Simulation summary

intermetallic La2Ni2Ga in P4/mbm, (100) face, 7.2 Å film; GGA-PBEsol; surface formation energy 1.24 J/m²
ordered In0.5Ga0.5F3 in R-3, (11-20) face, 7.8 Å film; HISS (remark: doubtful: it includes the strain energy of another functional's geometry); surface formation energy 0.79 J/m²
calcium yttrium oxide CaY2O2 in I4/mmm, (100) face, 5.8 Å film; HSE (remark: doubtful: it includes the strain energy of another functional's geometry); surface formation energy 0.77 J/m²
magnesium cadmium zinc selenide MgCdZnSe3 in Imm2, (010) face, 6.2 Å film; PBEsol+D3(BJ) (remark: doubtful: it includes the strain energy of another functional's geometry); surface formation energy 0.65 J/m²
cubic CaF2, (311) face, 6.5 Å film; PET-MAD-S 1.6 (machine-learned potential); surface formation energy 1.05 J/m²; vs experiment: CaF2 (Fm-3m): surface energy 0.45 J/m² (298 K)
SnO2 in Fd-3m, (001) surface, 6.7 Å film; LAK (remark: doubtful: it includes the strain energy of another functional's geometry); surface formation energy 1.08 J/m²
intermetallic Cu7Al3 in C2/m, (100) face, 19.2 Å film; SevenNet-l3i5 (machine-learned potential); surface formation energy 1.65 J/m²
HfMn2P2 in I4/mmm, (100) surface, 7.6 Å film; LDA (remark: doubtful); surface formation energy 2.90 J/m²